Q: What does r2SCAN with HSE06 band edges give for interstitial F in luzonite Ga3AlAs4 [P-43m] (an ordered alloy) (remark: a lower state may be missing)?
A: The highest stable charge q is 1 e and the minimum stable charge q_min is -1 e.